Simulation summary

TaW2MoSi8 (space group Pmmm)
functional: rMS-RPBEl
electronic density of states near the Fermi level (within about 0.4 eV): 0.210 states/eV per atom

NiMoFe₂Ta₂ (space group C2/m)
functional: DFT (PBEsol)
E_mix (ref. Ta₂Fe₃Ni and Ta₂Mo₃Ni, both R3̄m): 15.85 meV per atom
Poisson's ratio (Voigt–Reuss–Hill average): 0.311
polycrystalline longitudinal elastic wave velocity vl: 5.565 km/s
transverse acoustic velocity vT in polycrystalline form: 2.914 km/s
Debye temperature from elastic constants: 408.3 K

Sn₅PbSe₆ (space group C2/m), +2.4% shear strain between [001] and [010]
functional: hybrid DFT (HSE06)
elastic strain energy: 1.655 meV per atom
σ_shear: 0.804 GPa

In₅Ga₂P₇ (space group Imm2)
functional: r2SCAN+D4
remark: doubtful: it includes the strain energy of another functional's geometry
formation energy from the elements: -0.39 eV per atom

Sc₂SeS (space group R3̄m)
functional: PET-OMat-S (machine-learned potential)
remark: without LO-TO splitting
highest Γ-point phonon frequency: 337 cm-1

SnZn₂SiN₄ (space group I4̄), +2% biaxial strain in the (001) plane, other dimensions held
functional: hybrid DFT (HSE06)
calculated min. direct gap: 2.687 eV

LaCdGa2Al (space group I-4m2)
functional: hybrid DFT (HSE06)
softest optical mode frequency at q = 0 (negative if unstable): 37.22 cm-1

Al₆N₅P (space group P31m), +1.2% biaxial strain in the (0001) plane
functional: DFT (r2SCAN)
remark: without LO-TO splitting
highest Γ-point phonon frequency: 715 cm-1

HfTiMo6 (space group Cmmm)
functional: DFT (r2SCAN)
mean atomic volume: 16.1 Å³ per atom

Pt₄BaO₈ (space group R3̄m)
functional: DFT (r2SCAN)
density ρ: 8.254 g/cm³
avg. NN distance rNN: 2.090 Å
lattice parameter along the a axis: 6.408 Å
unit-cell parameter c: 17.75 Å
Pt-site bond length averaged over the 6 nearest neighbours: 2.079 Å

MgCa₅ (space group P4/mmm)
functional: DFT (r2SCAN)
electronic density of states near the Fermi level (within about 0.2 eV): 1.052 states/eV per atom
Drude plasma energy ħω_p averaged over directions: 3.965 eV
ħω_p,ab: 4.045 eV
bare c-axis plasma frequency ωp,c: 3.801 eV
directionally averaged resistivity–mean free path product: 16.49 10⁻¹⁶ Ω m²
ρ0λ within the basal plane: 16.30 10⁻¹⁶ Ω m²

SnNiLa₂ (space group R3m)
functional: LDA (VWN)
electronic density of states near the Fermi level (within about 0.2 eV): 0.628 states/eV per atom
Fermi velocity averaged over the Fermi surface: 3.038 10⁵ m/s

SnGdS (space group P4/nmm)
functional: hybrid DFT (HSE06)
softest optical mode frequency at q = 0 (negative if unstable): -39.35 cm-1

InCuCd₂S₄ (space group I4̄2m)
functional: vdW-DF
mean atomic volume: 25.6 Å³ per atom

MoWOF8 (space group Cm)
functional: vdW-DF-C09
largest local spin magnetic moment μ_spin: 1.171 μB

SrCaTe2 (space group R-3m)
functional: PET-OMAD-S (machine-learned potential)
mean atomic volume: 33.5 Å³ per atom

Rb₃KCl₄F₄ (space group Amm2), +5.4% shear strain between [001] and [100]
functional: HSE06+BSE
binding energy of the first direct exciton: 3.255 eV
first bright exciton energy EX: 3.871 eV

CTe₂ (carbon ditelluride) (space group Ibam)
functional: r2SCAN+D3(BJ)
density ρ: 4.298 g/cm³
avg. NN distance rNN: 1.906 Å
lattice parameter along the a axis: 6.511 Å
lattice parameter b: 8.644 Å
unit-cell parameter c: 7.338 Å
Te-site bond distance averaged over the first neighbor shell: 1.906 Å

Si₅Ge (space group P2₁)
functional: N12-SX
remark: doubtful: it includes the strain energy of another functional's geometry
mixing enthalpy (reference states: Ge and Si, both in space group P43212): 18.29 meV per atom

HfAs2O6F2 (space group P-3m1), on the lattice of HfP2O6F2
functional: DFT-LDA
calculated min. direct gap: 4.064 eV

Cd5ZnSeS3Te2 (space group Cm), -3% biaxial strain in the (010) plane
functional: DFT (r2SCAN)
mean atomic volume: 27.2 Å³ per atom

InPd2Cu (space group Fm-3m)
functional: HISS+SOC
calculated bandgap: 0.00 eV

chalcopyrite cadmium germanium arsenide
functional: PET-OMAD-S (machine-learned potential)
mean atomic volume: 25.0 Å³ per atom

Zr₃S₅Se (space group Cm)
functional: rVV10
formation energy from the elements: -1.64 eV per atom

GaInS₂ (space group I4/mcm)
functional: hybrid DFT (HSE06)
remark: without LO-TO splitting
highest Γ-point phonon frequency: 401 cm-1

Sc₂Ca₂O₅ (space group P4/mmm)
functional: DFT (r2SCAN)
mean atomic volume: 13.5 Å³ per atom

β-lithium aluminum oxide
functional: DFT-LDA
remark: doubtful: it includes the strain energy of another functional's geometry
formation energy from the elements: -3.07 eV per atom
experimental value: LiAlO2 (phase not stated): formation enthalpy = -284.5 kcal/mol

Sr₅AsP₇ (space group Cm)
functional: evGW0@r2SCAN
calculated min. direct gap: 2.118 eV

P₂SSe₂ (space group R3̄m)
functional: optB86b-vdW
remark: doubtful: the gap is so narrow that the bands may be inverted
CBM effective mass: 0.12 m0

CuPdSb₂ (space group P3̄m1)
functional: DFT-LDA
mean atomic volume: 19.1 Å³ per atom

HgMg₃Se₄ (space group P4̄3m), +2.4% biaxial strain in the (111) plane
functional: DFT (r2SCAN)
calculated bandgap: 1.58 eV

RbTlSn2Cl6 (space group R3), on the lattice of RbTlPb2Cl6
functional: DFT (PBEsol)
avg. NN distance rNN: 2.768 Å
Sn-site bond length averaged over the 6 nearest neighbours: 2.843 Å